Computed values

[r2SCAN] (101)-oriented Mn2Si2U surface in I4/mmm, no. 139, terminated by Mn over Si: work function = 4.14 eV
[HSE06] HfO2 in Pca21, K on Hf's site: transition level above valence band (-1/-3) = 1.71 eV, transition level below conduction band (-1/-3) = 4.38 eV
[r2SCAN] (11-20)-oriented ordered Mg0.2Zn0.8Se surface in P3m1, no. 156, terminated by MgZn4Se5 over MgZn4Se5, from the bulk band edges: electron affinity = 3.93 eV
[HSE06] wurtzite BeSe in P63mc, As on Se's site (remark: further charges may be stable): transition level above valence band (0/-1) = 0.79 eV, transition level below conduction band (0/-1) = 3.33 eV
[HSE06] SbO2F in Cc, C on O's site, site 4a at 0.24 0.38 0.26 (remark: further charges may be stable): transition level above valence band (+4/+2) = 2.03 eV, transition level below conduction band (+4/+2) = 1.20 eV, transition level above valence band (+2/0) = 2.36 eV, transition level below conduction band (+2/0) = 0.87 eV, transition level above valence band (0/-2) = 2.76 eV, transition level below conduction band (0/-2) = 0.48 eV
[r2SCAN] w-aluminum nitride, Y-Ti pair (Y_{Al}–Ti_{Al}): lowest energy found relative to the nearest pair (charge +1, 4.37 Å apart) = 0.13 eV
[r2SCAN+U] (11-1)-oriented CrF6Sr surface in C2/m, no. 12, terminated by 2 F over SrCrF2: outer atoms move out from slab middle (F) = 0.05 Å
[r2SCAN+U] (011)-oriented silver manganese phosphate surface in P-1, no. 2, terminated by 2 O over 2 O and Ag2MnP2: surface energy = 0.61 J/m2
[r2SCAN with HSE06 band edges] gamma-tin(IV) nitride, N vacancy defect (Vac_{N}): emission width at 300 K (electron capture at charge +2) = 0.39 eV
[r2SCAN+U] Fe0.75Al0.25BO3 in R-3c, no. 167, randomly mixed alloy: mean sizes of spin moments in atomic spheres (Fe) = 4.04 μB
[r2SCAN] (11-20)-oriented Co3Mn4 surface in R-3, no. 148, terminated by MnCo over Co and, on the other side, terminated by MnCo over 2 Mn: mean surface energy = 2.49 J/m², mean tensile surface stress averaged over directions = 0.0 N/m
[r2SCAN+rVV10] barium tritelluride in P-42_1m, no. 113, small electron polaron (remark: no self-trapped carrier was found): trapping energy = 0.00 eV